Calculated properties

compound; symmetry; functional; result
La5O4(TeO3)2Br3; C2/m; r²SCAN; "nearest-neighbour Te–O distance 1.85 Å; nearest-neighbour La–O distance 2.33 Å; nearest-neighbour La–Br distance 3.24 Å"
Ta3Fe8Al; P3m1, No. 156; r²SCAN; "shortest Fe–Fe distance 2.37 Å; nearest-neighbour Fe–Al distance 2.78 Å; nearest-neighbour Ta–Fe distance 2.78 Å"
Ta2Zn3Ge; P63/mmc, No. 194; r²SCAN; "shortest Zn–Zn distance 2.37 Å; nearest-neighbour Zn–Ge distance 2.57 Å; nearest-neighbour Ta–Ge distance 2.88 Å"
Na3PaGe2Te6; C2/m; r2SCAN+rVV10; "nearest-neighbour Ge–Te distance 3.00 Å; nearest-neighbour Pa–Te distance 3.00 Å; nearest-neighbour Na–Te distance 3.20 Å"
RbPuI6; C2/m; r2SCAN+rVV10; "nearest-neighbour Pu–I distance 2.96 Å; nearest-neighbour Rb–I distance 3.82 Å"
FeNi6Ge; P4/mmm; r²SCAN; "nearest-neighbour Fe–Ni distance 2.48 Å; shortest Ni–Ni distance 2.48 Å; nearest-neighbour Ni–Ge distance 2.50 Å"
ScMgAl; P63/mmc; r²SCAN; "nearest-neighbour Mg–Al distance 2.72 Å; nearest-neighbour Sc–Mg distance 3.16 Å"
Fe5Ti3O12; P1, No. 1; r2SCAN+U; "nearest-neighbour Ti–O distance 1.84 Å; nearest-neighbour Fe–O distance 1.94 Å"
YCoRuB2; I-4m2, No. 119; r²SCAN; "nearest-neighbour Co–B distance 2.05 Å; nearest-neighbour Ru–B distance 2.05 Å; nearest-neighbour Y–Co distance 3.00 Å"
C13H11BrO2S; P-1, No. 2; r2SCAN+rVV10; "nearest-neighbour C–H distance 1.08 Å; nearest-neighbour C–O distance 1.35 Å; shortest C–C distance 1.38 Å; nearest-neighbour O–S distance 1.49 Å; nearest-neighbour C–Br distance 1.90 Å"
Pr2Ni12P7; P-6, No. 174; r²SCAN; "nearest-neighbour Ni–P distance 2.13 Å; nearest-neighbour Pr–P distance 2.93 Å"
RbNpO2(NO3)3; R-3c, No. 167; r2SCAN+U; "nearest-neighbour N–O distance 1.21 Å; nearest-neighbour Np–O distance 1.74 Å; nearest-neighbour Rb–O distance 2.97 Å"
Ti3NbMo; C2/m, No. 12; r²SCAN; "nearest-neighbour Nb–Mo distance 2.68 Å; nearest-neighbour Ti–Mo distance 2.68 Å; shortest Ti–Ti distance 2.84 Å"
Mg6Ag5Zn; P2/m, No. 10; r²SCAN; "nearest-neighbour Mg–Ag distance 2.85 Å; nearest-neighbour Mg–Zn distance 2.85 Å"
AgGe3Te4; Pm; r2SCAN+rVV10; "nearest-neighbour Ge–Te distance 2.78 Å; nearest-neighbour Ag–Te distance 2.91 Å"
Sc7Hf; Fm-3m; r²SCAN; "nearest-neighbour Sc–Hf distance 3.26 Å; shortest Sc–Sc distance 3.26 Å"
Ti4N3S; P63/mmc, No. 194; r²SCAN; "nearest-neighbour Ti–N distance 2.10 Å; nearest-neighbour Ti–S distance 2.47 Å"
In2Sn; Fm-3m, No. 225; r²SCAN; nearest-neighbour In–Sn distance 3.11 Å
KCu3Cl6; C2/m; r2SCAN+U; "nearest-neighbour Cu–Cl distance 2.31 Å; nearest-neighbour K–Cl distance 3.17 Å"
MnPdAs2; Pmn21, No. 31; r²SCAN; "nearest-neighbour Mn–As distance 2.56 Å; nearest-neighbour Pd–As distance 2.58 Å"
Sc(OH)Br2·5H2O; P-1; r2SCAN+rVV10; "nearest-neighbour O–H distance 0.97 Å; nearest-neighbour Sc–O distance 2.06 Å; nearest-neighbour H–Br distance 2.24 Å"
RhP3O9; P-1; r²SCAN; "nearest-neighbour P–O distance 1.49 Å; nearest-neighbour Rh–O distance 2.02 Å"
NiH2F6; C2/c; r2SCAN+U; "nearest-neighbour H–F distance 1.01 Å; shortest F–F distance 1.40 Å; nearest-neighbour Ni–F distance 2.00 Å"
Ba2Ca3Si4; C2/m; r²SCAN; "shortest Si–Si distance 2.43 Å; nearest-neighbour Ca–Si distance 3.01 Å; nearest-neighbour Ba–Si distance 3.43 Å"
BaAlB4O8(OH)·H2O; C2/c, No. 15; r²SCAN; "nearest-neighbour H–O distance 0.97 Å; nearest-neighbour B–O distance 1.35 Å; nearest-neighbour Al–O distance 1.80 Å; nearest-neighbour Ba–O distance 2.64 Å"
Cr2Sb3; C2/m, No. 12; r²SCAN; nearest-neighbour Cr–Sb distance 2.72 Å
HfTiFe2; Fm-3m, No. 225; r²SCAN; "nearest-neighbour Hf–Fe distance 2.63 Å; nearest-neighbour Ti–Fe distance 2.63 Å"
FeCo3; P63/mmc, No. 194; r²SCAN; "shortest Co–Co distance 2.46 Å; nearest-neighbour Fe–Co distance 2.47 Å"
RbPmTe2; R-3m, No. 166; r2SCAN+rVV10; "nearest-neighbour Pm–Te distance 3.17 Å; nearest-neighbour Rb–Te distance 3.62 Å"
BaCa2LaRu; P4/mmm, No. 123; r²SCAN; "nearest-neighbour La–Ru distance 2.61 Å; nearest-neighbour Ca–Ru distance 2.99 Å; nearest-neighbour Ba–Ca distance 3.97 Å"
C17H10N2O4; P-1, No. 2; r2SCAN+rVV10; "nearest-neighbour C–H distance 1.08 Å; nearest-neighbour C–O distance 1.21 Å; shortest C–C distance 1.38 Å; nearest-neighbour C–N distance 1.39 Å"
CsRb2AuO; P4/mmm, No. 123; r2SCAN+rVV10; "nearest-neighbour Rb–O distance 2.73 Å; nearest-neighbour Cs–O distance 2.85 Å; nearest-neighbour Cs–Au distance 3.86 Å"